Computed values

antipolar orthorhombic (Pbca) Hf0.5Zr0.5O2 with Ca on 6.25% of the cation sites and compensating vacancies on 3.12% of the O sites, clamped to the polar phase's (111) plane at 0% biaxial strain, in its own lowest orientation, one quasi-random Hf15Zr15Ca2O62 cell by r²SCAN+rVV10 => mean net Bader charge of Ca 1.59 e, mean net Bader charge of Hf 2.72 e, mean net Bader charge of Zr 2.68 e, mean net Bader charge of O -1.36 e